Within PBE+D3, the (11-20) surface of CdHgSeTe (R3m) (8.9 Å film) is found to have an ionisation energy of 5.2 eV.
When NaCl (Fm-3m) is measured, the ionisation energy is 8.54 eV (photoelectric threshold). Within PBE0@PBE, the (110) surface of rock-salt NaCl (Fm-3m) (6.0 Å film) is found to have an ionisation energy of 7.5 eV.
When GaP (F-43m) is measured, the ionisation energy is 6.01 eV. Within PBE+D3(BJ)+SOC, the (10-10) surface of hexagonal gallium monophosphide (6.7 Å thick layer) is found to have an ionisation energy of 5.4 eV.
Within GGA-PBE, the (110) surface of sodium nitrite (NaNO2) (Imm2) (8.9 Å thick layer) is found to have an ionisation energy of 5.6 eV.
Experiment gives Bi2O2Se (I4/mmm) an ionisation energy of 5.1 eV (n-type, valence band level). The (101) surface of Bi2O2Se (I4/mmm) (3.7 Å film) was studied in GGA-PBE, where its ionisation energy equals 5.1 eV.
Mg_Cd× in a sheet of CdI4Mg (36-atom simulation cell) was studied in GGA-PBEsol, where its ionisation energy equals 6.3 eV.
Experimentally, KCl (Fm-3m) has an ionisation energy of 8.72 eV (photoelectric threshold). The (001) surface of sylvite (muriate of potash) (9.4 Å thick layer) was studied in GGA-PBEsol, where its ionisation energy equals 6.2 eV.
Within GGA-PBEsol, the (010) surface of CoF4Na (Cmmm) (7.1 Å thick layer) is found to have an ionisation energy of 7.3 eV.
Within GGA-PBEsol, a slab cut parallel to the (111) plane of strontium difluoride (SrF2) (around 10 angstroms thick, outermost fluorine swapped out for chlorine) is found to have an ionisation energy of 8.6 eV.
Within GGA-PBE, the (11-20) surface of CdPbSSe (R3m) (6.0 Å thick layer) is found to have an ionisation energy of 5.0 eV.
The (11-20) surface of Al2AsP (P3m1) (9.8 Å thick layer) was studied in r²SCAN, where its ionisation energy equals 5.8 eV.
Within WC, a (10-10) film of CdSe (about 11 Å thick, with S for the outermost Se) is found to have an ionisation energy of 5.9 eV.
Within HSE06@PBE, the (100) surface of SeTe5Zn6 (C2) (19.1 Å thick layer) is found to have an ionisation energy of 5.7 eV.
Within GGA-PBE, the (11-20) surface of CuPt-ordered AsGa2P (4.0 Å thick layer) is found to have an ionisation energy of 5.4 eV.
The (100) surface of N4O3Si3Y2 melilite (7.6 Å thick layer) was studied in GGA-PBEsol, where its ionisation energy equals 4.4 eV.
Within AM05, the (010) surface of Li2PdO2 (Immm) (3.8 Å film) is found to have an ionisation energy of 3.8 eV.